Within LAK on r²SCAN geometries, an O atom (bonded to 3 In and 1 Ga; to 2 In and 1 Ga without the defect; 3.28 Å from the defect) at interstitial H (charge -1; as a hydroxyl; nearest metals Ga at 2.4 Å, In at 2.5 Å, In at 2.7 Å, In at 2.9 Å and In at 3.1 Å) in amorphous-phase InGaZnO₄ (remark: such values missed their lab check; a learned potential made the glass; metals trap two of the electrons, and in HSE06 such forms are almost never as stable as charge +1; includes a lasting rearrangement of the glass) is found to have an oxygen-17 quadrupolar coupling C_Q of -2.30 MHz.